Computed values

We ran PBE0-D3(BJ) on the gas-phase reaction Hf(NMe2)(OH)3 → Hf(NMe2)(OH)2 + OH (remark: not checked against measurements) and found that its bond dissociation enthalpy at 298 K is 519.8 kJ/mol and its reaction entropy at 298 K and 1 bar is 131 J/(mol K).
We ran transition-state theory on ωB97M(2)//PBE0-D3(BJ) on the gas-phase reaction SnH3(NMe2) → SnH2 + HNMe2 (remark: not checked against measurements) and found that its log10 of the high-pressure rate constant in s⁻¹ (200 °C) is -7.7, its log10 of the high-pressure rate constant in s⁻¹ (300 °C) is -4.1 and its log10 of the high-pressure rate constant in s⁻¹ (400 °C) is -1.5.
When an Al atom (in AlCl; bonded to Cl, and to 4 Mo of the surface) of reacted AlCl3 (split into AlCl (on Mo) and 2 × Cl (on Mo)) on bare (110)-oriented molybdenum surface (θ = 0.89 nm⁻²) is calculated with r2SCAN+rVV10 (remark: other products may be lower), the bond length Al-Cl is 2.10 Å, the shortest bond length Al-Mo (to the surface) is 2.57 Å, the longest bond length Al-Mo (to the surface) is 2.99 Å and the height above the adsorbate-free surface's top heavy atom is 2.1 Å.
We ran HSE06 on r2SCAN geometries on an In atom (bonded to 6 O at 2.12 to 2.37 Å) in amorphous 3:2:1 indium-gallium-zinc oxide (sample 1, generated by quenching, no defect introduced) (remark: such values missed their lab check, which had only other elements; a learned potential made the glass) and found that its quadrupole coupling C_Q of ¹¹⁵In is 301 MHz.
When an iron interstitial defect (Fe_i) in GaN (gallium nitride) (charge +1, spin 3/2, about C3v symmetry, nucleus: Ga with 4 N at 1.94 to 1.97 Å, 4.06 Å from the atom with the most spin, mean of 3 alike) is calculated with HSE (remark: the isotropic part lacks core polarization), the isotropic ⁶⁹Ga hyperfine coupling a is 9.55 MHz and the axial ⁶⁹Ga hyperfine coupling b (A∥ = a + 2b) is 0.87 MHz.
We ran r2SCAN+rVV10 on an α-In2Se3-type monolayer of Ga2S3 (at +2% biaxial strain, uniform polarization reversal at fixed lattice, starting with the fourfold metal below and sixfold above, s is the path length over all atoms) (remark: not checked against measurements) and found that its height of the middle anion above the metals' mean at s = 0.31 Å is 0.32 Å, its height of the middle anion above the metals' mean at s = 0.73 Å is 0.27 Å, its height of the middle anion above the metals' mean at s = 1.01 Å is 0.23 Å, its height of the middle anion above the metals' mean at s = 1.34 Å is 0.17 Å, its height of the middle anion above the metals' mean at s = 1.64 Å is 0.11 Å and its height of the middle anion above the metals' mean at s = 2.01 Å is 0.03 Å.
We ran scalar-relativistic r2SCAN on the Be + Rh system (two neutral atoms in free space) (energetically most favorable electronic state identified) and found that its highest occupied orbital energy (0.9 Å apart) is -3.78 eV, its highest occupied orbital energy (1 Å apart) is -4.31 eV, its highest occupied orbital energy (1.1 Å apart) is -4.85 eV, its highest occupied orbital energy (1.2 Å apart) is -4.57 eV, its highest occupied orbital energy (1.3 Å apart) is -5.47 eV and its highest occupied orbital energy (1.4 Å apart) is -5.48 eV.
When an In atom (with a share of the trapped electrons; neighbours O at 2.10, 2.15, 2.18, 2.47 and 2.50 Å; nearest metal Zn at 2.94 Å; 4.96 Å from the defect) at interstitial H (charge -1; as a hydroxyl; nearest metals Zn at 2.5 Å, Ga at 2.6 Å, In at 2.7 Å, Zn at 2.8 Å and Ga at 3.0 Å) in amorphous InGaZnO4 of low density (5.53 g/cm³) is calculated with r²SCAN (remark: such values missed their lab check, which had only other elements; a learned potential made the glass; the structure isn't a minimum in HSE06; metals trap two of the electrons, and in HSE06 such forms are almost never as stable as charge +1; includes a lasting rearrangement of the glass), the quadrupole coupling C_Q of ¹¹⁵In is -173 MHz and the field-gradient asymmetry η is 0.86.
We ran BEEF-vdW on rescaled rev-vdW-DF2 geometries on substitutional Ag at the Co site 3.8 Å below the Si-terminated CoSi2(111) surface (remark: the same calculation in rev-vdW-DF2 missed its lab check on pure metals; the thin clean slab is slightly more stable with its upper planes slid) and found that its substitution energy (Ag taken from solid Ag, Co returned to ferromagnetic solid Co) is 3.09 eV.
When O bound to a monovacancy in Ni (nickel) (Fm-3m, no. 225) (ferromagnetic state) is calculated with PBEsol on rescaled RPBE geometries (remark: not checked against measurements), the log10 of the vacancies per host atom needed to trap half of the O (100 °C) is -18.8, the log10 of the vacancies per host atom needed to trap half of the O (400 °C) is -11.0 and the log10 of the vacancies per host atom needed to trap half of the O (800 °C) is -7.3.
We ran transition-state theory on RPBE//r2SCAN+rVV10 on the ligand transfer F* + SiCl2(CH3)2 → Cl* + SiFCl(CH3)2, which hands Cl to the added Zr atom (originally bonded to 6 F) on β-ZrF4(100) with one added ZrF4 unit (1.54 nm² cell) (remark: r2SCAN+rVV10 missed its lab check on barriers) and found that its log10 of the rate of crossing the barrier in s⁻¹ (from the gas at 1 Torr, per free site, 150 °C) is -12.2, its log10 of the rate of crossing the barrier in s⁻¹ (from the gas at 1 Torr, per free site, 250 °C) is -9.9 and its log10 of the rate of crossing the barrier in s⁻¹ (from the gas at 1 Torr, per free site, 350 °C) is -8.3.
When the aqueous equilibrium [TeOF5]⁻ + H2O ⇌ [TeOF5(OH)]²⁻ + H⁺ is calculated with PBE0-D3(BJ)/SMD//B3LYP-D4 with 12 explicit outer waters (remark: the same calculation in ωB97M-V/SMD missed its lab check; the method's mean absolute error on like measurements is 2.2 log units), the pKa at 25 °C is 9.7.
We ran r2SCAN + Boltzmann transport with a constant relaxation time on ZrP2 (zirconium diphosphide) (Pnma, no. 62) (r2SCAN-relaxed structure, b < a < c) (remark: this method missed its lab check on Hall coefficients for a constant mean free path; the mean Hall coefficient's sign depends on the scattering that is assumed; so anisotropic that a polycrystal's value can lie far from the mean) and found that its ordinary weak-field Hall coefficient at 295 K (negative if electron-like) (field along a) is 25.3 ×10⁻¹⁰ m³/C, its ordinary weak-field Hall coefficient at 295 K (negative if electron-like) (field along b) is -26.8 ×10⁻¹⁰ m³/C, its ordinary weak-field Hall coefficient at 295 K (negative if electron-like) (field along c) is 5.27 ×10⁻¹⁰ m³/C and its ordinary weak-field Hall coefficient at 295 K (negative if electron-like) (averaged over directions) is 1.24 ×10⁻¹⁰ m³/C.
We ran r2SCAN+rVV10 on a surface O atom (bonded to Si; accepting an H bond from N, accepting 2 H bonds from O; 0.1 Å below the adsorbate-free surface's top heavy atom) beside reacted Ta(NtBu)(NMe2)3 (turned into C10H29N4Ta (with H2 from the slab, on O)) on α-cristobalite SiO2(101) with 4.9 Q³ silanols/nm² (θ = 0.61 nm⁻²) (remark: other products may be lower) and found that its bond length O-Si is 1.58 Å, its shortest hydrogen-bond length from H to its acceptor (accepted from O) is 1.81 Å and its hydrogen-bond length from H to its acceptor (accepted from N) is 1.80 Å.
When an ordered monolayer of the thiol C7H8S (R-SH → RS* + H*, R = benzyl, H* on a surface anion) on bare Cu2O(111) (4.84 molecules per nm², 3 per cell) is calculated with r2SCAN+rVV10 on rev-vdW-DF2 geometries (remark: not checked against measurements; a non-stoichiometric surface may be more stable; the molecules pull a cation off the surface, and may etch it), the reaction energy per molecule (from the uncoated surface and the gas, negative if favourable) is -2.17 eV.
When the aqueous conversion of [In(C6H12NO4)(H2O)3]²⁺ (capped octahedral, singlet, ligand bound by 2 alcohol OH, 1 amine N and 1 carboxyl O, protonated at coordinated alcohol O ×2) to [In(C6H12NO4)(H2O)2]²⁺ (octahedral, singlet, ligand bound by 2 alcohol OH, 1 amine N and 1 carboxyl O, protonated at coordinated alcohol O ×2) (balanced by liquid water; ligand, in any protonation state: bicinate) is calculated with PBE0-D3(BJ)/SMD//B3LYP-D4 with no outer waters (remark: not checked against measurements), the standard Gibbs energy change at 25 °C is 9.4 kJ/mol.